Calculated properties

- hexagonal Os(0001)/tetragonal AlInAs2(100) [zincblende (110)] interface, lattice match 2: r²SCAN+rVV10 with HSE06 band edges (remark: this method failed a lab check: a barrier's change between two metals on one substrate) Schottky barrier to the conduction band 0.850 eV, Schottky barrier to the valence band 0.548 eV
- cubic HfW2(100) grown on orthorhombic HfGe2(010): r²SCAN+rVV10 ideal work of separation (W_sep) 4.85 J/m^2, shortest interatomic distance across the interface 2.61 angstrom, work function of HfW2 minus that of HfGe2 0.325 eV
- HfNBr/PtSe2 van der Waals heterostructure: r²SCAN+rVV10 with HSE06 band edges (remark: this method failed a lab check: barrier for holes) valence band lineup (PtSe2 measured from HfNBr) 1.16 eV
- Im-3m Nb(110) on Pnnm OsP2(101), fit 2: r²SCAN+rVV10 shortest interatomic distance across the interface 2.47 angstrom, interfacial dipole -0.168 eV
- Fm-3m NaH(100) on Pmn21 Cu2MgSiSe4(110): r²SCAN+rVV10 with HSE06 band edges valence band lineup (NaH measured from Cu2MgSiSe4) -1.02 eV, conduction band lineup (NaH measured from Cu2MgSiSe4) 1.76 eV
- cubic Pd(110) grown on rhombohedral SrCN2(01-12): r²SCAN+rVV10 (remark: this method failed a lab check: work of separation) ideal work of separation (W_sep) 1.43 J/m^2
- tetragonal TiAl3(112) grown on tetragonal Bi2O2Se(112): r²SCAN+rVV10 shortest interatomic distance across the interface 1.84 angstrom, interfacial dipole 0.432 eV
- cubic TmAu(110) grown on monoclinic SrBi2O4(100): r²SCAN+rVV10 (remark: this method failed a lab check: work of separation) ideal work of separation (W_sep) 1.16 J/m^2